Formula & Space group & Theory & Result \\
\hline
B2 RhAl & Pm-3m & DFT (PBE) & elastic stiffness constant C$_{44}$ 108.9 GPa; polycrystalline Poisson's ratio ν (Hill average) 0.299; longitudinal sound velocity v$_{l}$ (polycrystalline) 6.306 km/s; polycrystalline transverse sound velocity 3.377 km/s; elastic Debye temperature θ$_{D}$ 471.1 K \\
Co-Mn-Al compound Co$_{4}$Mn$_{3}$Al & Im-3m, No. 229 & DFT (PBEsol) & elastic stiffness constant C$_{44}$ 163.7 GPa; maximum local spin moment 2.563 Bohr magnetons \\